Computed values

anisotropic Eliashberg theory in r2SCAN predicts that Al3CuNi4 [Cmmm] (spin-orbit: if heavy) has a superconducting temperature by anisotropic Eliashberg theory in r2SCAN, with any correction for spin-orbit coupling of 0.0 K.

r2SCAN+rVV10 predicts that BeLiP [P4/nmm] has a formation energy of -0.66 eV/atom.

DFT-r2SCAN gives BaCuSiTe3 [Pc] an electronic permittivity by r2SCAN of 7.59.

DFT-r2SCAN gives Fe3Ir(1 1 1) [P4/mmm] a surface energy of 2.54 J/m2.

r2SCAN+rVV10 predicts that stannite CuInSe4Zn2 has a density of 5.57 g/cm³, an energy above competing phases of 5 meV/atom and a cohesive energy of 3.30 eV/atom.

Boltzmann equation in r2SCAN+rVV10 predicts that AgGe3Te4 [Pm] has a share of the lattice thermal conductivity that is tunnelling between modes at 300 K by the Boltzmann equation in r2SCAN of 21.14 % and a mean width of the phonons, as a share of their frequency, at 300 K by the Boltzmann equation in r2SCAN of 3.64 %.

DFT-r2SCAN predicts that B2O6Sr3 [Pnnm] has a formation energy of -3.04 eV/atom.

derived from AMSET without the carriers' screening of phonons (r2SCAN's bands fitted to HSE06's, with spin-orbit coupling), and from the phonons' Boltzmann equation (r2SCAN+rVV10) gives AlAsSZn [R3m] a peak figure of merit with electrons at 600 K for the lattice scaled from 300 K of 0.041.